Computed values

Task: estimate the PBEsol result for Ba$_{3}$Mg$_{4}$Au$_{4}$ (Immm).
Answer: volume 26.3 Å³ per atom

Q: What does r²SCAN+D3(BJ) give for HfSeTe (P2/m)?
A: The volume is 28.1 Å³ per atom.

Task: estimate the PET-OMAD-S (machine-learned potential) result for SnHg3S4 (I-42m).
Answer: enthalpy of formation -0.17 eV atom⁻¹

Q: What does r²SCAN+D3(BJ)-ATM give for a neutral Sc vacancy (next to 8 Mg and 6 Sc) in CaMg5Sc4 (P4/mmm) (40-atom cell)?
A: The density of states N(E) averaged over approximately E$_{F}$ ± 0.4 eV is 0.974 states/eV per atom.

Q: What does LAK give for a MgAgInSe$_{3}$(010) slab (Cm) (6.4 Å thick film)?
A: The calculated lowest direct bandgap is 1.799 eV.

Task: estimate the PBEsol result for Mg$_{3}$Pd$_{12}$Ga (P4/mmm).
Answer: lattice constant a 3.910 Å and unit-cell parameter c 15.45 Å

Q: What does HSE06 give for the La$_\text{Y}$ defect in Y$_{2}$CuAs$_{2}$ (P6$_{3}$/mmc) (substituted fraction x = 1/12)?
A: The density of states N(E) averaged over approximately E$_{F}$ ± 0.4 eV is 0.279 states/eV per atom.

Q: What does r²SCAN+D3(BJ) give for the Ge$_\text{Sn}$ defect in HfSnPtS$_{6}$ (P3m1) (substituted fraction x = 1/4)?
A: The substitution energy is 0.84 eV.

Task: estimate the HISS+SOC result for ordered LaAs$_{0.5}$Sb$_{0.5}$ (P4/mmm).
Answer: calculated band gap 0.00 eV

Task: estimate the PBEsol+DMFT result for the V$_\text{Cr}^{0}$ defect in Cr$_{4}$GeSe$_{8}$ (F-43m) (supercell of 26 atoms).
Answer: max. long-lived d moment (PM state) 3.063 μ_B and largest instantaneous d-electron local moment 3.318 μ_B

Q: What does r²SCAN+rVV10 give for a GaAl$_{4}$P$_{2}$As$_{3}$(100) slab (I-4m2) (4.0 Å thick film)?
A: The calculated band gap is 2.32 eV.

Task: estimate the PET-OMat-S (machine-learned potential) result for Cr$_{4}$AgZnTe$_{4}$Se$_{4}$ (Imm2).
Answer: enthalpy of formation -0.37 eV atom⁻¹

Q: What does HSE06 give for a neutral vanadium antisite on the Rh site in V$_{2}$RhPt (Cmmm) (supercell of 32 atoms)?
A: The density of states N(E) averaged over approximately E$_{F}$ ± 0.4 eV is 0.636 states/eV per atom.

Task: estimate the RS-DDH result for Cd2SeTe (Pmm2).
Answer: calculated largest E$_{g}$ near the Fermi energy 1.321 eV and calculated ε(lowest unoccupied) − ε(highest occupied) 1.321 eV

Task: estimate the PET-OMat-S (machine-learned potential) result for the Ag$_\text{Pd}$ defect in MgPd$_{3}$Au$_{3}$ (P6$_{3}$/m) (substituted fraction x = 1/12).
Answer: substitution energy 0.21 eV

Q: What does r²SCAN-L give for TiIr$_{2}$Ga (I4/mmm)?
A: The density of states N(E) averaged over approximately E$_{F}$ ± 0.4 eV is 0.266 states/eV per atom.

Task: estimate the r²SCAN+SOC result for Sn$_{3}$Sb$_{2}$As (I4/mmm).
Answer: density of states N(E) averaged over approximately E$_{F}$ ± 0.2 eV 0.398 states/eV per atom

Task: estimate the HSE06 result for P substituting for S (site 2 of 3) in Cd5S3Te2 (Cm) (1 in 9).
Answer: calculated ε(lowest unoccupied) − ε(highest occupied) 0.000 eV

Q: What does r²SCAN+D3(BJ) give for ordered Cd$_{0.2}$Zn$_{0.8}$S (Imm2)?
A: The volume is 20.3 Å³ per atom.

Q: What does PBEsol give for an YbZn$_{2}$As$_{2}$(11-20) slab (P-3m1) (8.3 Å thick film)?
A: The ionization potential is 3.54 eV.

Q: What does HSE06 give for a Ti$_{2}$Ni(100) slab (I4/mmm) (13.4 Å thick film)?
A: The density of states N(E) averaged over approximately E$_{F}$ ± 0.2 eV is 0.513 states/eV per atom.

Task: estimate the r2SCAN result for AgCd2AlS4 (I-42m).
Answer: effective mass of electrons 0.20 m0

Task: estimate the r2SCAN result for SrRh2Bi2 (P21/m).
Answer: density of states N(E) averaged over approximately E$_{F}$ ± 0.2 eV 0.585 states/eV per atom

Q: What does PBEsol give for Sr substituting for In in In2Ge2O7 (Fd-3m) (1 in 8)?
A: The total magnetic moment per cell is 1 μ_B and the largest local magnetic moment (spin contribution) is 0.065 μ_B.